Formula	Symmetry	Case	Theory	Remark	Result
amorphous Al<sub>2</sub>O<sub>3</sub> with an amorphous HfO<sub>2</sub> overlayer	-	Hf atom (bonded to 6 O at 1.93 to 2.79 Å; 2.5 Å from the defect's centre; 1.1 Å into the amorphous HfO2 from the interface) at an O vacancy (charge +2; 1.0 Å into the amorphous Al2O3 from the interface) in a stack	r2SCAN ΔSCF on HSE06 geometries	atoms' shifts narrowly missed their lab check; one small model of the interface; includes a wider rearrangement of the stack; the frozen core made Hf's shifts 21% too large in test molecules	core-level Hf 4f binding-energy shift (relative to the mean line inside the amorphous HfO2 without the defect) 0.42 eV
W(001)/Hf<sub>0.5</sub>Zr<sub>0.5</sub>O<sub>2</sub> (orthorhombic)/W(001) + 6.0 O/nm²	-	Hf atom (bonded to 6 O at 2.01 to 2.15 Å; 3.1 Å into the orthorhombic Hf0.5Zr0.5O2 from the electrode's outer plane that the polarization points away from) in a stack	PBEsol ΔSCF on r2SCAN geometries	atoms' shifts narrowly missed their lab check; one small model of the interface; the stack has a lower, rebuilt form; the shift's zero is unsure by a few tenths of an eV; the frozen core made Hf's shifts 21% too large in test molecules	core-level Hf 4f binding-energy shift (relative to the mean line 3 to 5.5 Å from the metal in the orthorhombic Hf0.5Zr0.5O2) -0.05 eV; initial-state part of the Hf 4f shift (relative to the mean line 3 to 5.5 Å from the metal in the orthorhombic Hf0.5Zr0.5O2) -0.01 eV; final-state (screening) part of the Hf 4f shift (relative to the mean line 3 to 5.5 Å from the metal in the orthorhombic Hf0.5Zr0.5O2) -0.04 eV
amorphous SiO<sub>2</sub> with an amorphous HfO<sub>2</sub> overlayer	-	Hf atom (bonded to 5 O at 1.94 to 2.15 Å; 2.2 Å from the defect's centre; 0.8 Å into the amorphous HfO2 from the interface) at an O vacancy (charge +1; spin moment 1 μB; 2.7 Å into the amorphous HfO2 from the interface) in a stack	HSE06 ΔSCF	atoms' shifts narrowly missed their lab check; one small model of the interface; the mean of any spin-split line; includes a wider rearrangement of the stack; includes a move of the unpaired electrons, which photoemission may not show; the frozen core made Hf's shifts 21% too large in test molecules	core-level Hf 4f binding-energy shift (relative to the same atom without the defect) -0.29 eV
monoclinic ordered Hf<sub>0.5</sub>Zr<sub>0.5</sub>O<sub>2</sub>	#7	H<sub>i</sub>-Al<sub>Zr</sub>, polar orthorhombic phase, Hf and Zr in alternate (001) planes, charge -2, atom: Hf with 1 H at 1.99 Å and 7 O at 2.03 to 2.36 Å, 2.0 Å from the defect	r2SCAN ΔSCF	such values missed their lab check, which had only other elements; the frozen core may make Hf's shifts 10 to 20% too large	core-level Hf 4f binding-energy shift (relative to the perfect crystal) -0.49 eV; initial-state part of the Hf 4f shift (relative to the perfect crystal) -0.36 eV; final-state (screening) part of the Hf 4f shift (relative to the perfect crystal) -0.13 eV
layer of (100)-oriented o-Hf<sub>0.5</sub>Zr<sub>0.5</sub>O<sub>2</sub> with an amorphous SiO<sub>2</sub> underlayer	-	Hf atom (bonded to 7 O at 2.09 to 2.21 Å and 1 H at 2.46 Å; bonded to the added H; 4.0 Å into the orthorhombic Hf0.5Zr0.5O2 from the interface) at interstitial H (charge -1; 3.4 Å into the orthorhombic Hf0.5Zr0.5O2 from the interface) in a stack	PBEsol ΔSCF on HSE06 geometries	atoms' shifts narrowly missed their lab check; one small model of the interface; the alloy is an ordered stand-in; the frozen core made Hf's shifts 21% too large in test molecules	core-level Hf 4f binding-energy shift (relative to the mean line inside the orthorhombic Hf0.5Zr0.5O2 without the defect) -0.23 eV; initial-state part of the Hf 4f shift (relative to the mean line inside the orthorhombic Hf0.5Zr0.5O2 without the defect) -0.20 eV; final-state (screening) part of the Hf 4f shift (relative to the mean line inside the orthorhombic Hf0.5Zr0.5O2 without the defect) -0.03 eV
monoclinic HfO2	P21/c	C on O's site, charge +4, on the O site with 3 Hf at 2.04 to 2.14 Å, atom: Hf with 6 O at 2.07 to 2.22 Å and 1 C at 2.38 Å, 2.2 Å from the defect	r2SCAN ΔSCF	such values missed their lab check, which had only other elements; the frozen core may make Hf's shifts 10 to 20% too large	core-level Hf 4f binding-energy shift (relative to the perfect crystal) 0.67 eV; initial-state part of the Hf 4f shift (relative to the perfect crystal) 0.71 eV; final-state (screening) part of the Hf 4f shift (relative to the perfect crystal) -0.04 eV
amorphous HfO2 and amorphous SiO2 between TiN(001) electrodes with 1.7 more O per nm²	-	Hf atom (bonded to 5 O at 2.02 to 2.19 Å, 1 F at 2.14 Å and 1 N at 2.19 Å; bonded to the added F; 2.2 Å into the amorphous HfO2 from the electrode's outer plane) at interstitial F (1.8 Å into the amorphous HfO2 from the electrode's outer plane) in a stack	LAK ΔSCF on r2SCAN geometries	atoms' shifts narrowly missed their lab check; one small model of the interface; includes a wider rearrangement of the stack; without the defect, a final state screened by an electron from the metal, up to 1 eV under the poorly screened one; a final state screened by an electron from the metal, up to 1 eV under the poorly screened one; the frozen core made Hf's shifts 21% too large in test molecules	core-level Hf 4f binding-energy shift (relative to the same atom without the defect) 0.47 eV
monoclinic HfO2(010) between Pt(111) electrodes	-	Hf atom (bonded to 7 O at 2.06 to 2.29 Å; 5.1 Å into the monoclinic HfO2(010) from the electrode's outer plane) in a stack	PBEsol ΔSCF on r2SCAN geometries	atoms' shifts narrowly missed their lab check; one small model of the interface; the shift's zero is unsure by a few tenths of an eV; the frozen core made Hf's shifts 21% too large in test molecules	core-level Hf 4f binding-energy shift (relative to the mean line 3 to 5.5 Å from the metal in the monoclinic HfO2(010)) 0.27 eV; initial-state part of the Hf 4f shift (relative to the mean line 3 to 5.5 Å from the metal in the monoclinic HfO2(010)) 0.33 eV; final-state (screening) part of the Hf 4f shift (relative to the mean line 3 to 5.5 Å from the metal in the monoclinic HfO2(010)) -0.06 eV
metal-insulator-metal stack (amorphous HfO<sub>2</sub>, TiN(001) electrodes, O excess of 5.2 atoms/nm²)	-	Hf atom (bonded to 6 O at 2.03 to 2.38 Å and 1 Cl at 2.64 Å; bonded to the added Cl; 3.5 Å into the amorphous HfO2 from the electrode's outer plane) at interstitial Cl (2.3 Å into the amorphous HfO2 from the electrode's outer plane) in a stack	r2SCAN ΔSCF	atoms' shifts narrowly missed their lab check; one small model of the interface; the stack has a lower, rebuilt form; includes a wider rearrangement of the stack; the shift's zero is unsure by a few tenths of an eV; the frozen core made Hf's shifts 21% too large in test molecules	core-level Hf 4f binding-energy shift (relative to the mean line 3 to 5.5 Å from the metal in the amorphous HfO2 without the defect) 0.25 eV
HfO2 on Ge(001)	-	Hf atom (bonded to 7 O at 2.03 to 2.20 Å; 5.4 Å into the amorphous HfO2 from the interface) in a stack	HSE06 ΔSCF	atoms' shifts narrowly missed their lab check; one small model of the interface; the frozen core made Hf's shifts 21% too large in test molecules	core-level Hf 4f binding-energy shift (relative to the mean line inside the amorphous HfO2) -0.36 eV
monoclinic HfO<sub>2</sub>(010) film with W(110) top and bottom electrodes and 5.6 × 10¹⁴ cm⁻² of extra oxygen	-	Hf atom (bonded to 7 O at 2.00 to 2.30 Å; bonded to the added O; 2.7 Å into the monoclinic HfO2(010) from the electrode's outer plane) at interstitial O (1.5 Å into the monoclinic HfO2(010) from the electrode's outer plane) in a stack	PBEsol ΔSCF on r2SCAN geometries	atoms' shifts narrowly missed their lab check; one small model of the interface; without the defect, a final state screened by an electron from the metal, up to 1 eV under the poorly screened one; a final state screened by an electron from the metal, up to 1 eV under the poorly screened one; the frozen core made Hf's shifts 21% too large in test molecules	core-level Hf 4f binding-energy shift (relative to the same atom without the defect) -0.04 eV; initial-state part of the Hf 4f shift (relative to the same atom without the defect) -0.17 eV; final-state (screening) part of the Hf 4f shift (relative to the same atom without the defect) 0.13 eV
amorphous InGa<sub>3</sub>Zn<sub>2</sub>O<sub>8</sub> with an amorphous HfO<sub>2</sub> overlayer	-	Hf atom (bonded to 7 O at 2.06 to 2.30 Å; 5.7 Å into the amorphous HfO2 from the interface) in a stack	r2SCAN ΔSCF on HSE06 geometries	atoms' shifts narrowly missed their lab check; one small model of the interface; the frozen core made Hf's shifts 21% too large in test molecules	core-level Hf 4f binding-energy shift (relative to the mean line inside the amorphous HfO2) 0.15 eV
monolayer WS<sub>2</sub> capped with amorphous HfO<sub>2</sub>	-	Hf atom (bonded to 6 O at 1.95 to 2.43 Å; 2.0 Å from the defect's centre; 2.2 Å into the amorphous HfO2 from the interface) at an O dangling bond (backed by two Hf) (charge -1; 1.2 Å into the amorphous HfO2 from the interface) in a stack	PBEsol ΔSCF on HSE06+D3(BJ) geometries	atoms' shifts narrowly missed their lab check; one small model of the interface; the frozen core made Hf's shifts 21% too large in test molecules	core-level Hf 4f binding-energy shift (relative to the same atom without the defect) -0.51 eV; initial-state part of the Hf 4f shift (relative to the same atom without the defect) -0.50 eV; final-state (screening) part of the Hf 4f shift (relative to the same atom without the defect) -0.01 eV
HfO<sub>2</sub>/SiO<sub>2</sub> gate stack on Si(110)	-	Hf atom (bonded to 5 O at 1.88 to 2.10 Å; 4.0 Å into the amorphous HfO2 from the SiO2/HfO2 interface nearest the channel's lower face) in a stack	PBEsol ΔSCF on HSE06 geometries	atoms' shifts narrowly missed their lab check; one small model of the interface; a final state kept from drawing electrons into an empty level; the frozen core made Hf's shifts 21% too large in test molecules	core-level Hf 4f binding-energy shift (relative to the mean line inside the amorphous HfO2) -0.33 eV; initial-state part of the Hf 4f shift (relative to the mean line inside the amorphous HfO2) -0.42 eV; final-state (screening) part of the Hf 4f shift (relative to the mean line inside the amorphous HfO2) 0.09 eV
amorphous In<sub>3</sub>GaZn<sub>2</sub>O<sub>8</sub> with an amorphous HfO<sub>2</sub> overlayer	-	Hf atom (bonded to 6 O at 1.99 to 2.25 Å; 2.4 Å from the defect's centre; 0.5 Å into the amorphous HfO2 from the interface) at an O vacancy (charge 0; 1.6 Å into the amorphous In3GaZn2O8 from the interface) in a stack	r2SCAN ΔSCF on HSE06 geometries	atoms' shifts narrowly missed their lab check; one small model of the interface; the frozen core made Hf's shifts 21% too large in test molecules	core-level Hf 4f binding-energy shift (relative to the same atom without the defect) -0.24 eV